Computed values

[r²SCAN] MgCdSe2 [Cm, monoclinic]: maximum zone-centre vibrational frequency of the computational cell = 292.9 cm^-1, formation energy referenced to the F-43m phases of CdSe and MgSe = 1.216 meV atom⁻¹
[MACE-MPA-0 (machine-learned potential)] Mg2Zn3S3Se2 [Cm]: maximum zone-centre vibrational frequency of the computational cell = 329.6 cm^-1, formation energy referenced to the Cm phases of Zn5S3Se2 and Mg5S3Se2 = 23.94 meV atom⁻¹
[HSE06] Y2Ga2AlBAs6 [C2, monoclinic]: maximum zone-centre vibrational frequency of the computational cell = 505.9 cm^-1
[HSE06] Ru3As2P10 [P1]: maximum zone-centre vibrational frequency of the computational cell = 531.1 cm^-1, formation energy referenced to the P-1 phases of RuP4 and RuAs4 = 19.33 meV atom⁻¹
[SevenNet-l3i5 (machine-learned potential)] Ba8SbAs3 [Amm2, orthorhombic]: maximum zone-centre vibrational frequency of the computational cell = 117.5 cm^-1, formation energy referenced to the I4/mmm phases of Ba2As and Ba2Sb = 5.661 meV atom⁻¹
[r²SCAN] CsAlSeS [Ama2, orthorhombic]: maximum zone-centre vibrational frequency of the computational cell = 501.0 cm^-1, formation energy referenced to the Ama2 phases of CsAlS2 and CsAlSe2 = -7.752 meV atom⁻¹
[PET-OMat-S (machine-learned potential)] LiCu3 [R-3m, rhombohedral]: maximum zone-centre vibrational frequency of the computational cell = 416.1 cm^-1
[r²SCAN] chalcopyrite MgSiP2 [I-42d]: maximum zone-centre vibrational frequency of the computational cell = 480.6 cm^-1
[PET-OMat-S+D3(BJ) (machine-learned potential)] HfZr2S6 [P-31m, trigonal]: maximum zone-centre vibrational frequency of the computational cell = 328.5 cm^-1
[PET-OMAD-S (machine-learned potential)] tetragonal WO3 [P4/nmm, tetragonal], (100)-plane biaxial strain: -3.6%, cell clamped out of plane: maximum zone-centre vibrational frequency of the computational cell = 1129 cm^-1, strain energy = 48.55 meV atom⁻¹, average in-plane normal stress (+ tensile, − compressive) = -17.47 GPa
[PET-OMAD-S (machine-learned potential)] ZnHg3S4 [Amm2]: maximum zone-centre vibrational frequency of the computational cell = 309.2 cm^-1, formation energy referenced to the P42/mnm phases of ZnS and HgS = 19.81 meV atom⁻¹
[PET-MAD-S 1.6 (machine-learned potential)] W2Ga [Fmmm, orthorhombic]: maximum zone-centre vibrational frequency of the computational cell = 224.2 cm^-1
[HSE06] Cd2SiGeN4 [I-4]: maximum zone-centre vibrational frequency of the computational cell = 868.8 cm^-1, formation energy referenced to the I-42d phases of CdGeN2 and CdSiN2 = 3.645 meV atom⁻¹
[HSE06+D3] LiAgTeBr6 [R3, rhombohedral]: maximum zone-centre vibrational frequency of the computational cell = 235.9 cm^-1, formation energy referenced to the R-3 phases of Ag2TeBr6 and Li2TeBr6 = 4.295 meV atom⁻¹
[PBEsol] LiCN [R3m, rhombohedral]: maximum zone-centre vibrational frequency of the computational cell = 2132 cm^-1
[r²SCAN+D3(BJ)-ATM] Sc2S3 [P21/m, monoclinic]: maximum zone-centre vibrational frequency of the computational cell = 390.4 cm^-1
[HSE06] LaBiFe2O6 [R32, rhombohedral]: maximum zone-centre vibrational frequency of the computational cell = 703.9 cm^-1, maximum local spin moment = 4.184 μ_B
[r²SCAN+D3(BJ)] Sr2H3Br [P-3m1]: maximum zone-centre vibrational frequency of the computational cell = 1083 cm^-1
[PBEsol] Cs3KH4 [Pm-3m]: maximum zone-centre vibrational frequency of the computational cell = 550.0 cm^-1, Hill-averaged Poisson ratio = 0.209, polycrystalline longitudinal sound velocity = 2.603 km/s, polycrystalline shear wave velocity = 1.579 km/s, Debye temperature derived from elastic moduli = 169.1 K
[r²SCAN+D3(BJ)] PtSeSO8 [Cm] (remark: doubtful: it relaxed to a cell whose proportions differ from the given one's by over 8%): maximum zone-centre vibrational frequency of the computational cell = 1346 cm^-1, formation energy referenced to the C2/m phases of PtS2O8 and PtSe2O8 = 2.460 meV atom⁻¹
[HSE06] Lu4O4HF3 [Pm, monoclinic]: maximum zone-centre vibrational frequency of the computational cell = 1027 cm^-1, formation energy referenced to the R-3m phases of LuOH and LuOF = 6.740 meV atom⁻¹
[HSE06+D3(BJ)] ZnS [R-3m, rhombohedral]: maximum zone-centre vibrational frequency of the computational cell = 374.9 cm^-1
[r²SCAN] K2AgRhF6 [Fm-3m, cubic]: maximum zone-centre vibrational frequency of the computational cell = 523.8 cm^-1
[N12] KTlPbI4 [Cm, monoclinic]: maximum zone-centre vibrational frequency of the computational cell = 96.05 cm^-1
[PET-OMat-S (machine-learned potential)] NbAl [C2/m, monoclinic]: maximum zone-centre vibrational frequency of the computational cell = 313.9 cm^-1
[r²SCAN] GaIn3As2PSb [Pm, monoclinic]: maximum zone-centre vibrational frequency of the computational cell = 300.9 cm^-1
[HSE06] FrMnBr3 [P63/mmc, hexagonal] (remark: not the ground state): maximum zone-centre vibrational frequency of the computational cell = 219.3 cm^-1, maximum local spin moment = 4.660 μ_B
[SevenNet-0 (machine-learned potential)] BaNbNO2 [P4mm, tetragonal]: maximum zone-centre vibrational frequency of the computational cell = 875.7 cm^-1
[MACE-MPA-0+D3(BJ) (machine-learned potential)] CaZnTa2N2O4 [I-42m]: maximum zone-centre vibrational frequency of the computational cell = 950.9 cm^-1
[r²SCAN] Cu2SiSe3 [Imm2, orthorhombic]: maximum zone-centre vibrational frequency of the computational cell = 432.8 cm^-1
[r²SCAN] LaLuO3 [P-6m2, hexagonal]: maximum zone-centre vibrational frequency of the computational cell = 632.7 cm^-1
[r²SCAN] In2TeSe [Ima2, orthorhombic]: maximum zone-centre vibrational frequency of the computational cell = 217.3 cm^-1